Simulation summary

At the DFT-LDA level, the (100) surface plane of ThNiSi (space group I4_1md) (8.1 Å film) shows a work function of 3.96 eV.
According to HSE06 hybrid DFT, the (110) surface of LaYNi2Ge4 (space group Amm2) (5.9 Å film) has a work function of 3.82 eV.
According to r2SCAN meta-GGA, the (101) surface plane of Sc2ZrCo3 (space group P4/mmm) (11.8 Å film) has a work function of 3.54 eV.
According to r2SCAN meta-GGA, a Pd atom occupying a Co lattice site in ErCoIn5 (space group P4/mmm) (1 in 4) has a largest spin moment on one atom of 2.703 μB.
According to r2SCAN+rVV10, a neutral Se vacancy (site 1 of 6) in PdZrMoSe6 (space group Cm) (27-atom cell, from the pure elements) has a formation energy of 1.33 eV.
According to r2SCAN meta-GGA, Mn substituting for Mo (next to 9 Ge) in TaMo3Ge7Si (space group Pm) (1 in 6) has a lattice constant a of 6.338 Å, a lattice constant b of 3.436 Å, a lattice constant c of 8.569 Å, a mean distance from the doped site to its 9 nearest neighbours of 2.630 Å and a change in volume per atom of -1.317 %.
At the r2SCAN0 level, antiferroelectric sodium cyanide (space group Pmmn) shows a computed widest gap near the Fermi level of 8.025 eV and a computed gap between filled and empty levels of 8.025 eV.
At the HSE03 level, a neutral O vacancy (site 3 of 3) in KVS2O8 (space group C2/m) (36-atom cell) shows a computed gap between filled and empty levels of 2.626 eV, a net spin moment of the cell of 6 μB and a largest spin moment on one atom of 1.654 μB.
According to GGA-PBEsol, Ti3Rh4Pd (space group P4/mmm) has a computed band gap of 0.00 eV.
At the DFT-LDA level, the (101) surface plane of LiYS2 (space group I4_1/amd) (9.7 Å film) (remark: doubtful: it includes the strain energy of another functional's geometry) shows a surface energy of 0.61 J/m².
According to GGA-PBEsol, Ga3AlP2SbAs (space group P1) (remark: doubtful: the gap is so narrow that the bands may be inverted) has a hole mass (harmonic mean over directions) of 0.130 m_e.
At the HSEsol level, the (101) surface plane of BaIr2As2 (space group I4/mmm) (15.4 Å film) (remark: doubtful: it includes the strain energy of another functional's geometry) shows a surface energy of 0.96 J/m².